When LiCa2PaS5 (Cmc21) is calculated with r2SCAN+rVV10, the V$_{zz}$(Li) is -0.081 ×10²¹ V/m², the η of the EFG at Li is 0.71, the abs(C$_Q$) for Li is 0.078 MHz, the highest ν$_{NQR}$(Li) is 0.042 MHz, the V$_{zz}$(Pa) is 26.5 ×10²¹ V/m² and the η of the EFG at Pa is 0.05. When CsSi$_3$As$_3$ (Pbam) is calculated with r2SCAN+rVV10, the V$_{zz}$(Cs) is -8.60 ×10²¹ V/m², the η of the EFG at Cs is 0.71, the abs(C$_Q$) for Cs is 0.714 MHz and the highest ν$_{NQR}$(Cs) is 0.145 MHz. We ran r2SCAN+rVV10 on Cs2Zn3SiAs4 (C222) and found that its V$_{zz}$(Cs) is -6.20 ×10²¹ V/m², its η of the EFG at Cs is 0.22, its abs(C$_Q$) for Cs is 0.514 MHz, its highest ν$_{NQR}$(Cs) is 0.110 MHz, its V$_{zz}$(Si) is -1.09 ×10²¹ V/m² and its η of the EFG at Si is 0.01. We ran DFT-r2SCAN on GaMoTiC (P6$_3$mc) and found that its V$_{zz}$(Ti) is 2.51 ×10²¹ V/m², its η of the EFG at Ti is 0.00, its abs(C$_Q$) for Ti is 15.0 MHz, its highest ν$_{NQR}$(Ti) is 3.22 MHz, its V$_{zz}$(Mo) is -0.62 ×10²¹ V/m² and its η of the EFG at Mo is 0.00. We ran DFT-r2SCAN on Sc6Pd5Ge (Immm) and found that its V$_{zz}$(Ge) is 1.68 ×10²¹ V/m², its η of the EFG at Ge is 0.73, its abs(C$_Q$) for Ge is 7.97 MHz and its highest ν$_{NQR}$(Ge) is 1.27 MHz. We ran r2SCAN+U+rVV10 on CrAgF$_6$ (P$\bar{1}$) and found that its V$_{zz}$(Ag) is -18.5 ×10²¹ V/m², its η of the EFG at Ag is 0.37, its V$_{zz}$(Cr) is -7.80 ×10²¹ V/m², its η of the EFG at Cr is 0.80, its abs(C$_Q$) for Cr is 28.3 MHz and its highest ν$_{NQR}$(Cr) is 15.6 MHz. We ran DFT-r2SCAN on Sc$_7$CCl$_{12}$ (R3) and found that its V$_{zz}$(C) is 0.02 ×10²¹ V/m². When In$_9$Ni$_2$ (P2/m) is calculated with DFT-r2SCAN, the V$_{zz}$(Ni) is -1.08 ×10²¹ V/m², the η of the EFG at Ni is 0.31, the abs(C$_Q$) for Ni is 4.22 MHz and the highest ν$_{NQR}$(Ni) is 2.14 MHz.